Simulation summary

| formula | symmetry | system | theory | shortest F–Ce bond length, q = +1 [Å] | magnitude of the F displacement from its lattice site for defect charge +1 [Å] | shortest F–Ce bond length, q = 0 [Å] | magnitude of the F displacement from its lattice site for defect charge 0 [Å] |
|---|---|---|---|---|---|---|---|
| ceria (CeO2) | Fm-3m | F on O's site | DD-RSH-CAM | 2.47 | 0.00 | 2.46 | 0.04 |